Simulation summary

Within r2SCAN+D4, rhombohedral BiSb₃Te₆ in No. 160 is found to have a volume per atom of 33.7 Å^3/atom.

orthorhombic In₃Co₂Hf₃ in No. 63 was studied in r²SCAN, where its E_form equals -0.10 eV atom⁻¹.

BaSr7Sn8F48 in Fm-3m was studied in r2SCAN0, where its crystal density equals 3.22 g/cm³ and its formation energy ΔE_cp relative to the most competing phases equals 16 meV atom⁻¹.

triclinic ZrSr₄N₄ in No. 2 was studied in r²SCAN, where its minimum swap energy ΔE_swap over pairs of unlike atoms equals 1.89 eV.

A (211)-oriented surface of cubic perovskite SrSiO₃ was studied in r²SCAN, where its E_vac − E_VBM equals 6.12 eV.

A (010)-oriented surface of orthorhombic AlHf₃O in No. 63 was studied in r²SCAN (remark: on (010), with the saddle 0.54 eV below the gas), where its kinetic barrier to dissociative adsorption of NH₃ gas with the r2SCAN meta-GGA equals 0.00 eV.

Within r²SCAN, a (110)-oriented surface of Heusler InAg₂Y is found to have a WF of 3.82 eV.

Within r2SCAN+rVV10, orthorhombic Ti₂ON₂ in No. 36 is found to have a volume per atom of 16.2 Å^3/atom.

Within r2SCAN+rVV10, rhombohedral Bi₂SbTe in No. 166 is found to have an E_form of -0.04 eV atom⁻¹.

Within r2SCAN+D4, monoclinic ordered Ta₀.₅Nb₀.₅S₂ in No. 6 is found to have a volume per atom of 20.0 Å^3/atom.

Within r2SCAN+rVV10, a neutral Cu vacancy defect (Vac_Cu) in tetragonal In₂CuAsTe₂ in No. 119 (Cu-rich) is found to have a defect formation energy of 0.27 eV.

A (011̄2)-oriented surface of trigonal Mo₄W₃Nb₂ in No. 164 was studied in r²SCAN, where its WF equals 3.86 eV.

tetragonal ScLiO₂ in No. 141 was studied in r²SCAN, where its E_form equals -3.24 eV atom⁻¹.

Within HSE06, rhombohedral In₂MgSe₄ in No. 166 is found to have a computed band gap E_g of 1.21 eV.

Within r²SCAN, orthorhombic ZnBa₃O₄ in No. 62 is found to have a crystal density of 6.31 g/cm³, a formation energy ΔE_cp relative to the most competing phases of 86 meV atom⁻¹ and an E_coh of 4.80 eV atom⁻¹.

cubic MoSc₃N₄ in No. 217 was studied in r²SCAN, where its computed band gap E_g equals 1.05 eV.